First-principles data

Ca3EuBi2Sb4 (Cm) | DFT-r2SCAN (remark: doubtful: it includes the strain energy of another functional's geometry) | ΔE_mix vs. Immm Ca2BiSb2 and Immm Eu2BiSb2: -0.829 meV/atom